Calculated properties

Na2PuO2Cl4 [C2/m] was studied in r2SCAN shifted to the HSE06 gap, where its refractive index at long wavelengths equals 1.75, its electronic permittivity equals 3.07, its refractive index at 589 nm equals 1.80, its birefringence at long wavelengths equals 0.068, its birefringence at 589 nm equals 0.057 and its Abbe number equals 16.
Ca2MnPuO6 [R-3] was studied in r2SCAN+U, where its quadrupole coupling size (Mn) equals 0.829 MHz, its highest NQR line (Mn) equals 0.249 MHz, its field gradient Vzz (O) equals 5.59 ×10²¹ V/m², its field gradient's asymmetry (O) equals 0.42, its quadrupole coupling size (O) equals 3.46 MHz and its highest NQR line (O) equals 1.00 MHz.
ZnNiP4O12 [C2/c] was studied in r2SCAN+U, where its net magnetic moment equals 0.00 μB per atom.
VRuRh2 [P4/mmm] was studied in DFT (r2SCAN), where its volume equals 13.4 Å³ per atom.
Within DFT (r2SCAN), Y2Fe2Al [Immm] is found to have a volume of 20.0 Å³ per atom.
Y3Mg3RhPtCu [P-6] was studied in DFT (r2SCAN), where its states at Fermi level with spin-orbit coupling equals 0.74 per eV per atom and its cohesive energy with spin-orbit coupling equals 4.14 eV/atom.
PtAu2Zn8 [C2/m] was studied in DFT (r2SCAN), where its states at the Fermi level equals 0.25 per eV per atom.
Within r2SCAN+rVV10 shifted to the HSE06 gap, K5AgO2Cl2 [Cmmm] is found to have a refractive index at long wavelengths of 1.67, an electronic permittivity of 2.80, a refractive index at 589 nm of 1.71, a birefringence at long wavelengths of 0.067, a birefringence at 589 nm of 0.077 and a Abbe number of 27.